DFT results

Compound & Case & Functional & Remark & Gibbs energy barrier at 25 °C (largest rise from the reactants or any minimum reached first) [kJ/mol] & Log10 of the Eyring rate per bond in s⁻¹ (25 °C, in pure water) \\
\hline
Ti-O bond-breaking step in wet etching of TiO2 (modeled by the Ti(OH)2F-OTi(OH)3 cluster) by liquid water & hydrolysis in pure H₂O, 3 explicit waters in addition to the reactants & PBE0-D3(BJ)/SMD//B3LYP-D4 & this method missed its lab check; the metal has fewer neighbors than in many solids, so may react far more easily than its film; the metal may hold too few waters; ωB97M-V's barriers on metals are below measured ones; forms with a further bridge, which can be much lower, were left out & 40.9 & 5.6 \\